gaseous InH(NMe2)2, name: bis(dimethylamido)hydridoindium; PBE0-D3(BJ)//ωB97X-D3(BJ) (remark: not checked against measurements); VIE 7.14 eV; adiabatic ionization energy 6.98 eV; EA_ad 0.61 eV; vertical photodetachment energy of the anion 1.56 eV
gas-phase dissociation CuCp(N2) → Cu(N2) + Cp; PBE0-D3(BJ)//ωB97X-D3(BJ) (remark: not checked against measurements; a ligand is only loosely held, with no true bond); bond dissociation energy D_0 3.30 eV
amorphous 4:2:3 indium-gallium-zinc oxide, O atom (neighbours Ga at 1.81 Å (which has 4 O), Zn at 1.90 Å (4 O), Zn at 1.91 Å (4 O); 3.33 Å from the defect) at an O vacancy holding one H (charge +1; as H on metal; the missing O was bonded to 3 In and 1 Zn; nearest metals In at 1.9 Å, Zn at 2.0 Å, In at 2.5 Å, In at 3.1 Å and Zn at 3.5 Å); HSE06 on r²SCAN geometries (remark: such values missed their lab check; a learned potential made the glass); ¹⁷O quadrupole coupling C_Q (eQV_zz/h) 4.88 MHz; quadrupolar asymmetry parameter η_Q 0.79
amorphous HfO2 between TiN(001) electrodes, Ti atom (bonded to 1 O at 1.89 Å and 6 N at 2.07 to 2.33 Å; bonded to the added O; 2.1 Å into the electrode from the electrode's outer plane) at interstitial O (3.2 Å into the electrode from the electrode's outer plane) in a stack; LAK ΔSCF on r²SCAN geometries (remark: atoms' shifts narrowly missed their lab check; one small model of the interface; the stack has a lower, rebuilt form); Ti 2p3/2 binding energy relative to the Fermi level, calibrated to one measured line 455.17 eV; Ti 2p core-level shift (CLS) referenced to the mean binding energy within the electrode in the absence of the defect 0.12 eV
Si(001)-2x1:H containing one Ga atom in the subsurface position right below the reaction site, reaction H* + H* → H2(g) (recombinative desorption) at neighbouring atoms of two dimers in one row (Si-H and Si-H), A = 2.36 nm² per surface cell; transition-state theory on HSE06-D3(BJ)//r²SCAN+rVV10 (remark: r2SCAN+rVV10 missed its lab check on barriers; its electronic state is in doubt); lg(k/s⁻¹) at 400 °C -0.2; lg(k/s⁻¹) at 600 °C 2.8; lg(k/s⁻¹) at 800 °C 4.8; lg(k/s⁻¹) at 1000 °C 6.1
hexagonal gallium nitride, As_{Ga} center, S = 1/2 center, net charge +1, symmetry ~C3v; HSE06 (remark: this charge is never the stable one); N↑ − N↓ summed over all As atoms 0.19 electrons; N↑ − N↓ summed over all Ga atoms 0.05 electrons; N↑ − N↓ summed over all N atoms 0.76 electrons
polar orthorhombic (Pca21) ZrO₂ with Ti on 6.25% of the cation sites, 0 GPa, one Zr₃₀Ti₂O₆₄ quasirandom supercell, spatially uniform +P to −P switching, cross-plane oxygen motion through Pbcm; r²SCAN+rVV10 (remark: this method missed its lab check; real films switch at far lower fields); intrinsic coercive field from max. dE/dP along the path, forward switching 12.6 MV/cm; intrinsic coercive field from max. dE/dP along the path, backward switching 12.6 MV/cm
gaseous PMe2(iPr)⁺, doublet, cation of: isopropyldimethylphosphine; ωB97X-D3(BJ); zero-point energy 4.647 eV
gas-phase reaction GeH2(PMe3) → GeH2 + PMe3; a collision-limit estimate on r²SCAN-D4//PBE0-D3(BJ) (remark: not checked against measurements); log10 k_∞ (s⁻¹), upper bound, 200 °C -1.0; log10 k_∞ (s⁻¹), upper bound, 300 °C 2.1; log10 k_∞ (s⁻¹), upper bound, 400 °C 4.3
breakdown of CH₃N(C)CH₂CHNC already adsorbed on Al/Co-terminated CoAl(110) into CH₃N(C)CH₂CH* and CN*; harmonic transition-state theory on optB88-vdW//rev-vdW-DF2 (remark: the same calculation in rev-vdW-DF2 missed its lab check on barriers; the program warned about an electronic state); log10 of the reverse reaction rate per site in s⁻¹ at unit coverages and 300 °C 2.5
clean InN(11-20), reaction GaCH3(g) → GaCH3* (adsorption of a growth species), 1.40 nm² cell; r²SCAN+rVV10 (remark: not checked against measurements); ΔE_ads (negative when energetically favorable) -2.76 eV
MoOCl₄ on a-SiO₂ with 4.1 F per nm², coverage 0.69 per nm², reacted: split into MoOCl3 (on O) and Cl (on Si), 1 Mo-Cl bond opened; ωB97M-V//r²SCAN+rVV10 (remark: not checked against measurements; one small patch, and a learned potential made the glass; the surface is metastable, as it has a lower form; other products may be lower); reactive adsorption energy from the gas (negative if exothermic) -1.03 eV
orthorhombic Pd₂In [#62], crystal structure from r2SCAN, cell edges b, a, c in order of increasing length; r²SCAN+SOC; Fermi velocity averaged over the Fermi surface 7.11 ×10⁵ m/s
LiAl as a non-crystalline solid, rapidly cooled from the melt, vibrations excluded; PBEsol + Kubo-Greenwood (remark: the same calculation in r2SCAN missed its lab check on glasses; a learned potential made the glass); ρ_0 138 uOhm cm
amorphous InGaZnO4, O atom (bonded to 3 Ga; 3.04 Å from the defect) at an O vacancy (charge 0; the missing O was bonded to 1 In, 1 Ga and 1 Zn; nearest metals In at 1.6 Å, Ga at 1.7 Å, Zn at 2.2 Å, Zn at 3.0 Å and Ga at 3.6 Å); LAK on r²SCAN geometries (remark: such values missed their lab check; a learned potential made the glass); ¹⁷O quadrupole coupling C_Q (eQV_zz/h) 5.88 MHz
thermal ALD of Ir on Ir(111) from Ir(CH2CHCH2)3, then O3, then H2, doses: 10 Pa for 2 s then 100 Pa for 10 s then 100 Pa for 10 s, with 5 s purges; a mean-field microkinetic model on optB88-vdW//rev-vdW-DF2 (worse than guessing on published processes) (remark: this model missed its lab check; the precursor already loosens a ligand as it lands; the model has no sink for the precursor's carbon, so any that stays limits growth); T_min of the ALD window (scan range 50–400 °C) 150 °C
Mo(110) (clean surface), reaction Ru(tmm)(CO)3 → Ru(tmm)(CO)3* (between the inhibitors; Ru(tmm)(CO)3 = tricarbonyl(trimethylenemethane)ruthenium) at a full inhibitor layer of bis(dimethylamino)dimethylsilane (bound by SiMe2(NMe2)2 → SiC6H17N2* + ½ H2; 2.0 per nm²), 1.54 nm² slab cell, gas phase at 10 Pa; transition-state theory on rev-vdW-DF2//r²SCAN+rVV10 (remark: not checked against measurements; from a constrained structure, not a true saddle; the inhibitors move aside, over an unknown barrier; the top may be a constrained point on the way into the layer; with estimated vibrations); decadic logarithm of the rate coefficient in s⁻¹ for reaction out of the adsorbed state at 250 °C 10.6
amorphous In-Zn oxide (In:Zn = 5:1), O atom (bonded to 4 In at 2.10 to 2.42 Å), defect-free, quenched sample 1; r²SCAN with semicore states (remark: such values missed their lab check; a learned potential made the glass); ¹⁷O quadrupole coupling C_Q (eQV_zz/h) 2.97 MHz
hydroxylated wurtzite ZnO(0001), with 5.6 bridging OH per nm², surface Zn atom (bonded to 3 O, and to S of the adsorbate; 1.1 Å below the adsorbate-free surface's top heavy atom) beside reacted H2S (split into SH (on Zn) and H (on O)), coverage 0.92 per nm²; HSE06 ΔSCF on r²SCAN+rVV10 geometries (remark: its lab check passed, but had no case like this; the slab has an unscreened polarization field; the slab's own field lowers the top's lines by roughly 0.2 eV against the substrate's; other products may be lower); zinc 2p3/2 core-electron binding energy shift (ΔCEBE) from the same level in the substrate 0.45 eV
monoclinic hafnium oxide [#14], V_{O} center, O site, CN = 4 (Hf), d_avg = 2.20 Å, M = 1 μB (q = +1), 0 μB (q = 0), metastable at q = +1; r2SCAN; ΔQ in the one-dimensional configuration coordinate diagram (+1/0) 2.87 amu^½ Å; ΔR_max between charge states +1 and 0 0.10 Å
unsupported 4-cation-layer slab model of the rutile (P42/mnm) GeO₂ (110) surface, 2×1 in-plane cell, uptake of 1 H₂O per face per 36 Å²; one-shot HSE06 on r²SCAN+rVV10 orbitals and geometries (remark: not checked against measurements; sensitive to the arrangement of H; the k-mesh can miss a band edge); ionisation energy I (mean of top and bottom faces) 8.17 eV; mean of the top- and bottom-surface EAs 4.43 eV; calculated E_g (counting any surface states) 3.74 eV
amorphous 2:1:1 indium-gallium-zinc oxide, O atom (bonded to 2 In and 1 Ga at 1.87 to 2.21 Å), melt-quench model no. 7, without defects; r²SCAN with semicore states (remark: such values missed their lab check; a learned potential made the glass); ¹⁷O quadrupole coupling C_Q (eQV_zz/h) 6.00 MHz
Hf(cyclo[CCHCHCHCH]) adsorbed on Hf/N-terminated HfN(100); RPBE//rev-vdW-DF2 (remark: the same calculation in rev-vdW-DF2 missed its lab check; the program warned about an electronic state); reaction energy of formation from solid hafnium, gaseous CH₄ and gaseous H₂ 6.85 eV
amorphous 2:1:2 indium-gallium-zinc oxide, O atom (neighbours Ga at 1.85 Å (which has 4 O), Zn at 1.92 Å (4 O), Zn at 2.15 Å (4 O), Zn at 2.19 Å (4 O); 3.6 Å from the defect) at an O vacancy holding one H (charge -1; as H on metal; the missing O was bonded to 1 In, 1 Ga and 1 Zn; nearest metals Ga at 1.8 Å, Zn at 2.0 Å, In at 2.5 Å, Zn at 3.0 Å and Zn at 3.3 Å); LAK ΔSCF on r²SCAN geometries (remark: not checked against measurements; a learned potential made the glass; it may ionize in a larger cell; metals trap two of the electrons, and in HSE06 such forms are almost never as stable as charge +1; includes a lasting rearrangement of the glass; without the cell's charged background, about 0.2 eV higher per unit of positive charge); O 1s XPS binding energy shift vs. the mean over O atoms in the defect-free film 0.61 eV
isolated neutral F–Cs atom pair, lowest-energy spin-unrestricted solution found; scalar-relativistic r²SCAN; ⟨S²⟩ at 1.8 Å 0.00; ⟨S²⟩ at 2 Å 0.00
amorphous In-Ga-Zn oxide (In:Ga:Zn = 2:2:1), O atom (of a hydroxyl; neighbours In at 2.17 Å (which has 6 O), In at 2.24 Å (6 O), In at 2.28 Å (6 O); H at 0.988 Å; 0.99 Å from the defect) at interstitial H (charge +1; as a hydroxyl; nearest metals In at 2.3 Å, Ga at 2.6 Å, In at 2.6 Å, In at 2.7 Å and Ga at 2.9 Å); r²SCAN with a full core hole (remark: such values missed their lab check; a learned potential made the glass); O K-edge absorption onset shift relative to the same atom without the defect 1.89 eV; O K-edge XAS spectral centroid relative to that of the same atom in the absence of the defect 1.01 eV
gaseous tris(isopropylcyclopentadienyl)lanthanum (La(iPrCp)3), C atom (bonded to H, 2 C and La; C-C 1.41 Å, C-La 2.85 Å; one of 6 alike), free molecule; HSE06 ΔSCF on r²SCAN+rVV10 geometries (remark: its lab check passed, but lacked some of these elements); E_B(C 1s) (E_vac = 0, calibrated to one experimental line) 289.23 eV; XPS chemical shift of C 1s vs. C bonded to 4 H in CH₄(g) -1.61 eV
monoclinic ordered Hf₀.₅Zr₀.₅O₂ [#4], Ta_{Hf} center, alloy with an ordered atomic arrangement; HSE06; d_NN(Ta–O) at q = -2 2.05 Å; magnitude of the Ta displacement from its lattice site for defect charge -2 0.49 Å; d_NN(Ta–O) at q = -3 1.97 Å; magnitude of the Ta displacement from its lattice site for defect charge -3 0.60 Å
N dangling bond (backed by two Si) with Se in place of the N near the interface of SiO2 on Si3N4, distance from interface 2 into the amorphous Si₃N₄: 6.0 Å; TASK (remark: one site in one model; the glass itself may hold the carrier; the same calculation in HSE06 missed its lab check); defect level (+1/0) above E_V of a-Si₃N₄ 0.00 eV
the gas-phase reaction Be(NEt2)2 → Be(NHEt)(NEt2) + C2H4; transition-state theory on PBE0-D3(BJ) (remark: not checked against measurements); log10[k∞(200 °C)/s⁻¹] -17.9; log10[k∞(300 °C)/s⁻¹] -12.4; log10[k∞(400 °C)/s⁻¹] -8.5
Si₄O₅N₂ with an amorphous structure, one H2O molecule, most stable site in a single supercell, center 2.66 Å from the nearest unperturbed host atom, shortest guest–host distance d(H–O) = 2.11 Å, static; r²SCAN+rVV10 (remark: a learned potential made the glass; for the intact gas, which may also react with the glass); 7th highest guest harmonic frequency in the frozen-host approximation 200 cm-1; 8th highest guest harmonic frequency in the frozen-host approximation 170 cm-1; 9th highest guest harmonic frequency in the frozen-host approximation 150 cm-1
gaseous BiH2(OSiMe3); PBE0-D3(BJ); r(Bi-H) between the central atom and the ligand 1.800 Å; r(Bi-O) between the central atom and the ligand 2.057 Å; IAO partial charge of the central Bi atom 0.76 e; QTAIM charge on the central Bi 1.23 e